Calculated properties

crystal, symmetry, system, theory, mean atomic volume [Å3/atom]
hafnium tin selenide (HfSn4Se10), "P-3m1, no. 164", +1.5% biaxial strain in the (0001) plane, SevenNet-l3i5+D3(BJ) (machine-learned potential), 26.3